Simulation summary

[r2SCAN-D4/SMD//B3LYP-D4 with no outer waters] aqueous conversion of [Zn(C3H2O4)2(H2O)]²⁻ (trigonal bipyramidal, singlet, ligand bound by 4 carboxyl O) to [Zn(C3H2O4)2(H2O)2]²⁻ (trigonal bipyramidal, singlet, ligand bound by 3 carboxyl O), balanced by liquid water; ligand, in any protonation state: malonate (remark: not checked against measurements): standard Gibbs energy change at 25 °C = 12.3 kJ/mol
[r2SCAN] N_O in amorphous In-Ga-Zn-O (In:Ga:Zn = 5:1:3), charge 0, with N bonded to Ga at 1.96 Å, Zn at 2.03 Å, In at 2.27 Å, In at 2.31 Å (remark: a learned potential made the glass): Bader charge of that N = -1.29 e
[r2SCAN-D4//ωB97X-D3(BJ)] the gas-phase dissociative electron attachment e⁻ + Hf(MeCp)2 → Hf(MeCp) + MeCp⁻ (remark: not checked against measurements; a ground state's spin is unsure): thermochemical threshold energy at 0 K = 3.03 eV
[PBEsol] NiSi [Pnma], Ni randomly substituted for Si, 12.0 defects per 100 lattice sites, i.e. 24% of the Si sublattice (remark: the lattice partly rebuilt itself on relaxing; a cell changed shape, which a film might not allow): density of states at the Fermi level = 0.46 states/(eV atom)
[r2SCAN on r2SCAN+rVV10 geometries] amorphous HfO2 with 6.7 OH per nm², N atom (bonded to 2 C and Si, and to Hf of the surface) of intact adsorbed SiMe3(NMe2), coverage 0.84 per nm² (remark: one small patch, and a learned potential made the glass): Bader charge of N (ground state) = -1.48 e, Bader charge of N (with the core hole, counting its charge) = -1.31 e, adsorbate's gain of Bader electrons with the core hole (which overstates the charge transfer) = 0.13
[harmonic transition-state theory on rev-vdW-DF2] reaction Ta(CH3)* → Ta* + CH3* on N-terminated ε-TaN(10-11) (remark: this method missed its lab check on barriers): log10 of the forward rate constant in s⁻¹ (200 °C) = 1.2, log10 of the forward rate constant in s⁻¹ (300 °C) = 3.0, log10 of the forward rate constant in s⁻¹ (400 °C) = 4.3, log10 of the backward rate constant in s⁻¹ (300 °C, per site at unit coverages) = 7.8
[scalar-relativistic r2SCAN] Sr–Xe pair (neutral atoms, isolated), lowest-lying electronic state obtained: energy of the next electron configuration found above the lowest (0.35 Å apart) = 0.72 eV, energy of the next electron configuration found above the lowest (0.4 Å apart) = 0.07 eV, energy of the next electron configuration found above the lowest (0.5 Å apart) = 0.36 eV, energy of the next electron configuration found above the lowest (0.6 Å apart) = 0.35 eV, energy of the next electron configuration found above the lowest (1 Å apart) = 0.92 eV, energy of the next electron configuration found above the lowest (1.1 Å apart) = 0.13 eV
[rev-vdW-DF2//r2SCAN+rVV10] hydroxylated m-ZrO2(-111) with 4.5 bridging OH/nm², reaction Hf(NO3)4 → Hf(NO3)3* + NO3*, 1.33 nm² supercell (remark: r2SCAN+rVV10 missed its lab check on barriers; a higher saddle may lie on the way): transition-state energy (relative to the separated reactants) = -2.36 eV
[r2SCAN + a Boltzmann size-effect model] L10 TiGa [P4/mmm], (101) top surface, current in that plane and perpendicular to [010], single crystal with fully diffuse surfaces (remark: not checked against measurements; its bulk resistivity comes from a calculation that missed its lab check): square-wire resistivity at 295 K (5 nm wide) = 46.6 μΩ cm, square-wire resistivity at 295 K (10 nm wide) = 33.4 μΩ cm, square-wire resistivity at 295 K (20 nm wide) = 26.6 μΩ cm
[rev-vdW-DF2 in Quantum ESPRESSO on VASP's geometries] an antiparallel bilayer of SnS2 on H-MoTe2 midway between AbA BaC and AbA CbA stacking, sites lettered from the bottom, anions in capitals, strained to a common lattice (remark: not checked against measurements; rough, as the gap is nearly or fully closed; sensitive to the choice of valence shells): energy relative to AbA BaC stacking = 23.05 meV per unit cell
[harmonic transition-state theory on RPBE//rev-vdW-DF2] the reaction Al(C2H5)2(acac)* → Al(C2H5)2* + acac* on Al/Sc-terminated Al3Sc(111), acac: acetylacetonate (remark: DFT didn't follow the whole path): log10 of the backward rate constant in s⁻¹ (300 °C, per site at unit coverages) = 2.3, log10 of the reaction probability per collision from the gas (300 °C) = -17.5
[r2SCAN] Ru5Si3 [Pbam], DFT-r2SCAN optimised structure, c0 < a0 < b0: mean Fermi velocity = 2.98 ×10⁵ m/s